First-principles data

a-In–Ga–Zn–O with cation ratio In:Ga:Zn = 2:1:2, O atom (bonded to 2 In and 1 Zn; 3.53 Å from the defect) at interstitial H (charge -1; as a hydroxyl; nearest metals Zn at 2.6 Å, In at 2.7 Å, In at 2.7 Å, In at 2.8 Å and Zn at 3.0 Å) / HSE06 on r2SCAN geometries (remark: such values missed their lab check; a learned potential made the glass; metals trap two of the electrons, and in HSE06 such forms are almost never as stable as charge +1; includes a lasting rearrangement of the glass; the sign means little, as η is near 1) / ¹⁷O quadrupole coupling constant (C_Q) -5.48 MHz
wurtzite AlN (space group P63mc), interstitial Pd / r²SCAN / nearest-neighbour distance d$_{NN}$ of Pd (neighbour: N), charge +4 2.07 Å / nearest-neighbour distance d$_{NN}$ of Pd (neighbour: N), charge +3 2.15 Å / nearest-neighbour distance d$_{NN}$ of Pd (neighbour: N), charge +2 2.10 Å / nearest-neighbour distance d$_{NN}$ of Pd (neighbour: N), charge +1 2.10 Å / nearest-neighbour distance d$_{NN}$ of Pd (neighbour: N), charge 0 2.04 Å / nearest-neighbour distance d$_{NN}$ of Pd (neighbour: N), charge -2 2.03 Å
α-Ga$_2$O$_3$, interstitial iron atom / HSE (remark: a lower state may be missing; less sure for a partly filled d or f shell; the host's gap may be too narrow; this method missed its lab check) / (4+/3+) transition level above the valence band 0.89 eV / (4+/3+) transition level below the conduction band 3.74 eV / (3+/2+) triple donor level above the valence band 2.06 eV / (3+/2+) triple donor level below the conduction band 2.58 eV / (2+/1+) double donor level above the valence band 4.47 eV / (2+/1+) double donor level below the conduction band 0.17 eV
fluorinated wurtzite ZnO(10-10), with 11.9 F per nm², reaction Zn(tfac)* + F* + Htfac(g) → Zn(tfac)2* + HF(g) (tfac = trifluoroacetylacetonate) at a top Zn atom (originally bonded to 4 F and 1 O), 1.34 nm² cell / r2SCAN+rVV10 (remark: not checked against measurements; the surface is metastable, as it has a lower form) / reaction energy of the ligand's uptake -0.52 eV
bare Ru(0001) versus amorphous HfO2 with 6.7 OH per nm², initial uptake of tricarbonyl(trimethylenemethane)ruthenium after the inhibitor (dimethylamino)trimethylsilane (100 Pa; a layer with a one-molecule gap in each cell wherever it stays), precursor at 10 Pa / transition-state theory on r2SCAN+rVV10 (no better than guessing on published processes) (remark: this method missed its lab check on sticking probabilities; first steps on ideal surfaces, not a film's selectivity; one patch of a glass that a learned potential made; this approach missed its lab check on selectivity; uptake on HfO2 is rough; uptake on Ru(0001) may be too high) / base-10 logarithm of the uptake rate on Ru(0001) relative to HfO$_2$ at 150 °C 18.3 / base-10 logarithm of the uptake rate on Ru(0001) relative to HfO$_2$ at 250 °C 15.7
non-crystalline In-Zn oxide of metal composition In:Zn = 1:3, In atom (bonded to 5 O; to 6 O without the defect; 2.17 Å from the defect) at an O vacancy (charge +2; the missing O was bonded to 3 In and 1 Zn; nearest metals In at 2.0 Å, In at 2.2 Å, In at 2.6 Å, Zn at 2.8 Å and Zn at 2.9 Å) / HSE06 on r2SCAN geometries (remark: such values missed their lab check, which had only other elements; a learned potential made the glass; includes a lasting rearrangement of the glass) / C_Q(¹¹⁵In) 161 MHz
proton dissociation step [Cu(H2O)6]^2+ <=> [Cu(OH)(H2O)5]^+ + H^+ in water / PBE0-D3(BJ)/SMD//B3LYP-D4 with 12 explicit outer waters (remark: the same calculation in ωB97M-V/SMD missed its lab check; the method's mean absolute error on like measurements is 2.2 log units) / pK_a at 25 °C 2.9
m-HfO$_2$, fluorine–vacancy defect pair (F$_{O}$–Vac$_{O}$), in its lowest form at each charge / r²SCAN (remark: the supercell may bias an open shell's anisotropy; not checked against measurements) / formation energy sensitivity to equibiaxial tensile strain in the (001) plane for the defect with charge 0, ∂E$_{form}$/∂ε -17 meV/% / strain coefficient of the formation energy for uniaxial stress along [100], tension positive, charge state q = 0 -4 meV/%
Al$_{0.67}$Sc$_{0.33}$N:B (8.33 cat%), layered hexagonal structure with the layers fixed flat, stress-free, one quasi-random Al28Sc16B4N48 cell / GGA-PBEsol (remark: the same calculation in HSE06 missed its lab check) / calculated energy band gap (counting any defect levels) 1.47 eV
O_i defect in amorphous Ga-Zn oxide, cation ratio Ga:Zn = 1:2, at a site where it rests at charge 0 as a peroxide ion, with O bonded to Ga at 1.95 Å, Zn at 2.07 Å, Zn at 2.25 Å, and O bonded to Zn at 2.07 Å, Zn at 2.09 Å / HSE (remark: a learned potential made the glass; not checked against measurements, and a related check on crystals missed; the RPA puts such levels lower in energy; one site in one model) / (0/2−) transition level below the conduction band 1.52 eV
aqueous cleavage of the Ge-Ge bond of GeH3-GeH3 (a cluster model of germanium) by F⁻, 3 further explicit waters, etchant at 1 mol/L, direct path with no adduct / r2SCAN-D4/SMD//B3LYP-D4 (remark: this method missed its lab check) / Gibbs energy change ΔG for forming the prereaction complex from the separated reactants at 25 °C 31.0 kJ/mol / Gibbs energy of the first intermediate relative to the separated reactants (with the bond broken and a new group on the center, 25 °C) 133.4 kJ/mol / Gibbs free energy of the second intermediate (bond cleaved, new group on the central atom) relative to the separated reactants at 25 °C 133.2 kJ/mol / free energy of the third activated complex (H transfer) relative to the sum of the individual reactant free energies at 25 °C 139.5 kJ/mol / product-complex free energy at 25 °C, referenced to the free reactants 60.5 kJ/mol
a-In–Ga–Zn–O with cation ratio In:Ga:Zn = 1:1:4, O atom (of a hydroxyl; neighbours Zn at 2.16 Å (which has 5 O), In at 2.20 Å (6 O), In at 2.26 Å (6 O); H at 0.977 Å; 0.98 Å from the defect) at interstitial H (charge +1; as a hydroxyl; nearest metals Zn at 2.5 Å, Zn at 2.5 Å, In at 2.6 Å, Zn at 2.7 Å and In at 2.7 Å) / HSE06 on r2SCAN geometries (remark: such values missed their lab check; a learned potential made the glass; includes a lasting rearrangement of the glass) / ¹⁷O quadrupole coupling constant (C_Q) -5.62 MHz / η (EFG) 0.59
amorphous SiO$_2$ film surface with an areal OH density of 4.1/nm², reaction O-H* + MoO2Cl2 → O-MoO2Cl* + HCl at a full inhibitor layer of butanoic acid (bound by nPrCOOH + OH* → C4H7O2* + H2O; 3.4 per nm²), 1.45 nm² cell / ωB97M-V//r2SCAN+rVV10 (remark: not checked against measurements; one patch of a glass that a learned potential made; the slab has a lower form) / ΔE$_r$ for forming the adsorbed products from the non-interacting reactants 0.59 eV
Y$_3$Pt$_2$Ga$_9$ (space group No. 71), r2SCAN structure, axes a < b < c / LAK + Boltzmann transport with a constant mean free path (remark: not checked against measurements) / three-axis-averaged transverse orbital Δρ/ρ(0) at Bℓ = 100 T nm (ℓ the mean free path) 1.9 % / three-axis-averaged transverse orbital Δρ/ρ(0) at Bℓ = 1000 T nm (ℓ the mean free path) 49 % / orbital magnetoresistance with field parallel to current (average of three axes, B times mean free path = 100 T nm) 0.91 % / orbital magnetoresistance with field parallel to current (average of three axes, B times mean free path = 1000 T nm) 17 %
amorphous Nb2O5, reaction Nb-O + H2O → Nb-OH + H-O of one molecule with one Nb-O bond, at one 2 Å bond picked as typical, with the attacked Nb bonded to 6 O, and the leaving O to 2 Nb at an angle of 163° to the bond, with the molecule beside it, before it reacts / r2SCAN+rVV10 (remark: a learned potential made the glass; other bonds change too) / Nb–O distance for the scissile bond (attacked to departing atom) 2.00 Å / Nb–O distance (attacked atom to the molecule's O) 5.72 Å / d(O_molecule–H_transferred) 1.00 Å / distance between the leaving O and the transferred H 4.63 Å
gaseous SiOCl2, name: dichlorooxosilicon / CCSD(T)//ωB97X-D3(BJ) (remark: not checked against measurements) / vertical electron affinity 0.36 eV / EA_ad 1.78 eV / VDE (anion) 3.02 eV
Ru(PF3)5 adsorbed on Ru(0001) precovered with 3.8 N per nm², 1.59 nm² cell / rev-vdW-DF2 / longest Ru–P bond in the adsorbed species 2.26 Å / longest F–P bond in the adsorbed species 1.61 Å
thermal atomic layer deposition of RhSi from cyclopentadienylrhodium dicarbonyl and then Si$_2$H$_6$ on the silicon-terminated RhSi(011) surface (MnP structure, b < a < c), doses: 10 Pa for 2 s then 100 Pa for 10 s, with 5 s purges / a mean-field microkinetic model on rev-vdW-DF2 (worse than guessing on published processes) (remark: this model missed its lab check; the model has no sink for the precursor's carbon, so any that stays limits growth; no growth of RhSi, with solid SiC favoured; that may be false, as this functional puts deposition too far uphill) / net Rh loading per cycle at T = 100 °C 0.00 atoms/nm² / net Si loading per cycle at T = 100 °C 0.00 atoms/nm² / net Rh loading per cycle at T = 200 °C 0.00 atoms/nm² / net Si loading per cycle at T = 200 °C 0.00 atoms/nm²
Al at the Σ13 (510)[001] symmetric tilt grain boundary in bcc Mo, substituting for Mo, 1.32 solute atoms per nm² / r2SCAN + Landauer transport (remark: this method missed its lab check on pure metals' clean boundaries; may not be converged) / impurity-induced excess boundary resistance (resistance × area) 0.098 fΩ m² / specific resistance 0.686 fΩ m² / R̄ 45.8 % / G/A (Landauer) 0.6679 ×10¹⁵ S/m²
aqueous [SnF4]²⁻, seesaw, singlet / ωB97M-V/SMD//B3LYP-D4 with 12 explicit outer waters / combined IAO charge of all outer-sphere H2O molecules -0.53 e
the gas-phase reaction Y(iBu)Cl2 → YCl2 + iBu / CCSD(T)//PBE0-D3(BJ) (remark: not checked against measurements) / BDE at 298 K 287.2 kJ/mol
a-Si$_3$N$_4$ with 4.3 NH$_2$/nm² and 4.3 NH/nm², reaction N-H* + ZrCp(NMe2)3 → N-Zr(NMe2)3* + CpH (ZrCp(NMe2)3 = (cyclopentadienyl)tris(dimethylamido)zirconium), 1.16 nm² cell / ωB97M-V//r2SCAN+rVV10 (remark: not checked against measurements; includes a surface proton's move; its edge-sharing tetrahedra may be unusually reactive; one patch of a glass that a learned potential made; the slab has a lower form) / ΔE$_r$ for forming the adsorbed products from the non-interacting reactants -0.80 eV / ΔE$_r$ for non-interacting reactants going to non-interacting products -0.23 eV / E$_{des}$ of the gaseous product 0.56 eV
gas-phase reaction GaH3(NHMe2) → GaH3 + HNMe2 / PBE0-D3(BJ) (remark: this method missed its lab check) / BDE at 298 K 103.8 kJ/mol / ΔS$_{rxn}$ at 298 K and 1 bar 143 J/(mol K)
Zr$_3$O (space group No. 155) / r²SCAN / a$_{hex}$ 5.654 Å / c (hexagonal axes) 31.161 Å